Calculated properties

| compound | space group | system | method | remark | result |
|---|---|---|---|---|---|
| an extra Ir atom in amorphous Hf2Si2O5N2 | - | Fermi level at mid-gap | HSE06 on r²SCAN geometries | not checked against measurements; a learned potential made the glass; no lower charge was tried | stable charge state q 1 e |
| uncoated MgO(100) substrate | - | ordered monolayer of the thiol C6H6S (R-SH → RS* + H*, R = phenyl, H* on a surface anion) | BEEF-vdW on rev-vdW-DF2 geometries | not checked against measurements; a small difference, which magnifies errors; at one density or more, protons moved, so the layer isn't quite the equation's product | ΔE_rxn per additional molecule for a coverage change from 3.25 to 3.79 nm⁻² (exothermic if negative) -0.8 eV; ΔE_rxn per additional molecule for a coverage change from 3.79 to 4.55 nm⁻² (exothermic if negative) -0.1 eV |
| monoclinic HfO2 | P2_1/c | La_Hf-W_Hf complex, charge 0, spin 1/2, about C1 symmetry, nucleus: O with 1 W at 1.93 Å, 1 Hf at 2.09 Å and 1 La at 2.44 Å, 1.93 Å from the atom with the most spin | PBEsol on HSE06 geometries | - | isotropic part of the ¹⁷O hyperfine tensor 2.28 MHz; anisotropic ¹⁷O hyperfine coupling constant b (A∥ = a + 2b) -8.59 MHz; eQV_zz/h at the ¹⁷O nucleus -2.86 MHz; Voronoi atomic spin population ρ 0.062 electrons |
| bilayer of BiTeBr (Te-Bi-Br from the bottom) on BiTeBr (Br-Bi-Te from the bottom) in AcB BcA stacking | - | stacking notation starts at the bottom, capitals mark anions | rev-vdW-DF2 | not checked against measurements; sensitive to the choice of valence shells | energy relative to AcB CaB stacking 113.29 meV per unit cell; interlayer distance between facing atomic planes 3.997 angstrom |
| a single Hf adatom at a B step (with a triangular microfacet) of Pd(111) | - | - | transition-state theory on PBEsol | the same calculation in r2SCAN+rVV10 missed its lab check on barriers; the adatom is metastable, as it's lower once it enters or rearranges the surface; the program warned about an electronic state; only a scale, as the barrier is under 3 kT | rate constant k(250 °C) per path for terrace hops 2.5e+11 s⁻¹; rate constant k(400 °C) per path for terrace hops 4.1e+11 s⁻¹ |
| perovskite cell of 8 BaTiO3 units with 1 of its titanium atoms replaced by carbon | - | R3m, stress-free, axes apc ≤ bpc ≤ cpc | DFT-PBEsol | the same calculation in r2SCAN+rVV10 missed its lab check; functionals give different forms of the perovskite cell; the cell is polar, so this may be a frozen ferroelectric's response | soft-mode wavenumber along a 160 cm^-1; soft TO mode frequency for E ∥ b 160 cm^-1; soft-mode frequency along the c axis 160 cm^-1; Δε_soft/ε_ion along a 0.24; soft-mode share of the b-axis lattice permittivity 0.24; relative contribution of the soft mode to the lattice dielectric constant along c 0.24 |
| wurtzite-phase ZnS | - | stress-free, uniform polarization reversal through the layered hexagonal structure | DFT (LDA) | - | spontaneous polarization Ps (half the switched charge along c) 66.1 μC cm⁻² |
| clean GaAs(110) surface after uptake of 4.4 H atoms/nm² | - | A = 1.35 nm² per surface cell | r²SCAN+rVV10 | from a provisional projection | mean ICOHP of the intact As–Ga back bonds before modification, for surface As bonded to 1 H of the added atoms -5.25 eV; bond-averaged ICOHP for intact back bonds from surface As with 1 added H to neighboring Ga, after modification -4.95 eV |
| the reaction CHCHCH* → CHCHC* + H* on Al-terminated NiAl(100) | - | - | rev-vdW-DF2 | this method missed its lab check | ETS − EIS, with the adsorbed reactant as initial state 2.05 eV |
| carbon-depositing step CNH2* → NH2* + C* on aluminum-terminated Ni2Al3(10-11) | - | - | rev-vdW-DF2 | this method missed its lab check | ETS − EIS, with the adsorbed reactant as initial state 0.62 eV |
| an extra Fe atom in organosilicate glass (SiCOH) with CH2 as a quarter of its bridges | - | charge 0, mean over cells' lowest sites | DFT-r2SCAN | not checked against measurements; the glass is a bond-switching model | dissolution energy relative to bulk Fe 3.08 eV; solution energy with a gas-phase Fe atom as reference -1.55 eV |
| bare tetragonal SrTiO3(001), SrO-ended | - | ordered monolayer of the phosphonic acid C18H39O3P (R-PO(OH)2 → RPO3H* + H*, R = octadecyl, H* on a surface anion), grafting density 3.3 molecules/nm², 1 per simulation cell | rev-vdW-DF2 | this kind of calculation missed its lab check; protons moved, so the layer isn't quite the equation's product; includes a rearrangement of the surface | ML thickness (top atom of uncoated substrate to top atom of film, leaving out H) 16.2 angstrom |
| tantalum carbide (Ta2C) | P-3m1 | iridium diffusion by exchange with a vacancy, at a Ta lattice site with a paired Ta vacancy, rich limits bounded by the pure elements or by spontaneously forming vacancies, no competing compounds included | optB86b-vdW on r²SCAN geometries | the same calculation in r2SCAN missed its lab check; diffusion in real samples may be far faster | activation energy for diffusion including vacancy formation in the tantalum-rich limit 7.42 eV; activation energy for diffusion including vacancy formation in the carbon-rich limit 6.42 eV |
| a-InGaZnO (In:Ga:Zn = 1:3:6) | - | In atom (bonded to 6 O at 2.08 to 2.41 Å), quenched, defect-free, sample ID 6 | HSE06 on r²SCAN geometries | such values missed their lab check, which had only other elements; a learned potential made the glass | QCC C_Q for In-115 -132 MHz |
| monoclinic Ga2O3 | - | N_O-Ti_Ga complex, charge 0, at a 3-fold site of O and a 6-fold site of Ga, Cs symmetry, local vibrational mode: the only one, mainly a stretch of Ti-N | PBEsol at r²SCAN's lattice | its lab check passed, but had no case like this | vibrational frequency in the harmonic approximation 896 cm^-1 |
| AuAl intermetallic | P2_1/m | O at a vacancy of Au near Au on Al's site, replacing one 2e Al atom whose nearest neighbor is Au at 2.59 Å, cell with β = 92° | DFT-r2SCAN | - | Ω_rel (supercell size: 240 sites) -1.4 Å³; minimum interatomic distance between the defect atom and Al 1.80 angstrom; QTAIM charge of the O defect atom -1.80 e |
| clean AlN(10-10) surface | - | reaction GeH4(g) → GeH3* + H* (dissociative adsorption; GeH3 goes to the N atom and H to the Al atom) at two bonded surface atoms (bare Al and bare N), lateral cell area of 1.23 nm² | r²SCAN+rVV10 | this method missed its lab check on barriers | energy barrier measured from the adsorbed state 0.30 eV; transition-state energy relative to the separated reactants -0.26 eV; reverse barrier 1.80 eV |
| Ge-I | - | Fe_i center, at the measured lattice, charge +1, spin 3/2, about C3v symmetry, nucleus: Fe with 10 Ge at 2.52 to 2.92 Å, part of the defect and with the most spin | DFT-HSE06 | transition-metal guests' couplings missed their lab check; the orbital term is left out, and may be large | isotropic hyperfine constant a of iron-57 -14.0 MHz; anisotropic ⁵⁷Fe hyperfine coupling constant b (A∥ = a + 2b) 1.83 MHz |
| α-cristobalite SiO2(101) with 4.9 single silanols per nm² | - | band of the B-O stretch of O bonded to B and Hf (mixed with the B-O stretch of O bonded to B and Si; one mode per cell) at the reacting site after the step B-O-H* + Hf(NMe2)4 → B-O-Hf(NMe2)3* + HNMe2 (earlier: BCl3 binds at O-H and loses Cl as HCl, then H2O replaces the grafted group's Cl with OH, releasing HCl (twice)), 1.6 nm² cell | r²SCAN+rVV10 | not checked against measurements; the product may have lower forms | infrared intensity per cell for polarization perpendicular to the surface 160 km/mol |
| HF-induced rupture of the Si–Si bond in the model silicon cluster Si(SiH3)(OH)2-SiH3 in water with HCl present | - | 3 additional explicit water molecules, 1 M preassociated etchant, associative pathway | ωB97M-V/SMD//B3LYP-D4 | this method missed its lab check | reactant-complex free energy at 25 °C, referenced to the free reactants 13.1 kJ mol⁻¹ |
| FeF3(01-12) (5-fold-coordinated site) | - | reaction Fe* + F* + SiCl4(g) → FeCl* + SiFCl3(g) at a top Fe atom (originally bonded to 5 F), A = 1.33 nm² per surface cell | rev-vdW-DF2//r²SCAN+rVV10 | not checked against measurements; a state may be metastable | reaction energy of the ligand's uptake -0.52 eV |
| bare (111) surface of cubic bixbyite In2O3 | - | intact adsorbed acetic acid, coverage = 0.56/nm2 | r²SCAN on r²SCAN+rVV10 geometries | at best metastable, as a reacted form is lower | ΔE_vac (adsorbate-covered minus adsorbate-free surface) 0.20 eV |
| vanadium nitride (VN) | P-6m2 | fluorine trapped by the vanadium vacancy | RPBE on rescaled r²SCAN geometries | not checked against measurements | log₁₀(N_vac/N_host) for a trapped F fraction of 0.5 at T = 100 °C -33.0; log₁₀(N_vac/N_host) for a trapped F fraction of 0.5 at T = 400 °C -18.7; log₁₀(N_vac/N_host) for a trapped F fraction of 0.5 at T = 800 °C -12.1 |
| isolated Ag adatom on Ir(111) under 3% biaxial tensile strain | - | - | transition-state theory on r²SCAN+rVV10 | not checked against measurements; the program warned about an electronic state | hop frequency per pathway in the easiest direction at 25 °C 1.1e+10 s⁻¹; hop frequency per pathway in the easiest direction at 100 °C 2.9e+10 s⁻¹ |